Computed values

- Al6 B1 Fe10 [P3̄1m, No. 162]: r2SCAN field gradient Vzz (Al) -1.69 ×10²¹ V/m², field gradient's asymmetry (Al) 0.82, quadrupole coupling size (Al) 6.01 MHz, highest NQR line (Al) 1.64 MHz, field gradient Vzz (B) -0.21 ×10²¹ V/m², field gradient's asymmetry (B) 0.00